DFT results

Within r²SCAN on HSE06 geometries, the O_{N}–V_{N} center in beta-silicon nitride (charge -1, spin 1/2, on the N site with 3 Si at a mean 1.73 Å and the N site with 3 Si at a mean 1.74 Å, about Cs symmetry, nucleus: N with 3 Si at 1.72 to 1.78 Å, 3.28 Å from the atom with the most spin, mean of 2 alike) is found to have a quadrupole coupling eQVzz/h of ¹⁴N of -2.42 MHz and a net spin on the atom (in its Voronoi cell) of 0.029 electrons.
Within r²SCAN on HSE06 geometries, the point defect N_{O} in sinoite (disilicon dinitride oxide) (charge 0, spin 1/2, about Cs symmetry, nucleus: N with 2 Si at 1.70 Å, part of the defect and with the most spin) is found to have a quadrupole coupling eQVzz/h of ¹⁴N of 5.24 MHz and a net spin on the atom (in its Voronoi cell) of 0.791 electrons.
Interstitial N next to interstitial N in wurtzite GaN [P63mc] (charge +1, spin 1/2, about C1 symmetry, nucleus: N with 2 N at 1.34 to 1.40 Å and 1 Ga at 1.87 Å, part of the defect and with the most spin, mean of 2 alike) was studied in r²SCAN on HSE06 geometries, where its quadrupole coupling eQVzz/h of ¹⁴N equals 4.34 MHz and its net spin on the atom (in its Voronoi cell) equals 0.366 electrons.